DFT results

At the r²SCAN+rVV10 level, InCuAg₂ (space group P6̄m2, #187) (at 4 GPa) (remark: doubtful) shows a density of states within about 0.2 eV of the Fermi energy of 0.222 states/eV per atom.
At the RPBE level, TiMoN₂ (space group P4/mmm, #123) (on the lattice of ZrTiN2) shows a density of states within about 0.2 eV of the Fermi energy of 0.771 states/eV per atom and an avg. Fermi velocity v_F of 4.392 10⁵ m/s.
According to rev-vdW-DF2, Mo₇Ti (space group C2/m, #12) (-3% uniaxial strain along [001]) has a density of states within about 0.2 eV of the Fermi energy of 0.526 states/eV per atom.
At the optB88-vdW level, Sn₂In₂Au (space group I4/mmm, #139) shows a density of states within about 0.2 eV of the Fermi energy of 0.468 states/eV per atom.
According to DFT-LDA, MnCs₂Se₂ (space group Ibam, #72) (on the lattice of Cs2MnTe2) (remark: doubtful) has a harmonic average of the effective mass of holes over crystal directions of 1.126 m_0.
According to optB88-vdW, HfSSe (space group P3m1, #156) has a cell volume per atom of 23.6 Å3/atom.
According to GGA-PBE, a 2D form of SnTiZrSe₆ has a calculated band gap E_g of 0.31 eV.
At the DFT-LDA level, Ga2AlP3 (space group I-4m2) shows a harmonic average of the effective mass of holes over crystal directions of 0.246 m_0, a G_VRH of 53.70 GPa, a Hill-averaged Young's modulus of 134.3 GPa, a c11 of 171.3 GPa and a c12 of 33.28 GPa.
At the MACE-MPA-0+D3(BJ) (machine-learned potential) level, ZnPbMgS₃ (space group Imm2, #44) (at 6 GPa) shows a cell volume per atom of 18.4 Å3/atom.
At the GGA-PBE level, GaV₃ (space group Pm3̄n, #223) (on the lattice of Nb3Ga) (remark: doubtful) shows a spin polarization near E_F of -41.19 % and a maximum site-projected spin moment of 0.535 Bohr magnetons.
At the PET-OMat-S (machine-learned potential) level, Al₄Co (space group I4/m, #87) (+1.6% uniaxial strain along [001]) shows a cell volume per atom of 14.3 Å3/atom.
According to GGA-PBE, ordered In₀.₅AlGa₀.₅O₃ (space group R3, #146) (+2% biaxial strain in the (0001) plane) has a calculated band gap E_g of 2.61 eV.
At the GGA-PBE level, hcp Sc shows an in-plane ρλ product of 14.11 10⁻¹⁶ Ω m² and a (ρλ)_c of 5.252 10⁻¹⁶ Ω m².
According to rev-vdW-DF2, ordered MoS₀.₇₅Te₁.₂₅ (space group Cm, #8) (-1.5% uniaxial strain along [100]) has an E_strain of 0.853 meV atom⁻¹ and a longitudinal stress in uniaxial tension (+) or compression (−) of -0.776 GPa.
According to PBE+U, AgSbCrO4 (space group Imma) has a cell volume per atom of 13.9 Å3/atom.
At the GFN1-xTB (tight binding) level, wurtzite GaN (space group P63mc) shows a bulk modulus B of 98 GPa. When it is measured, the bulk modulus is 180 GPa.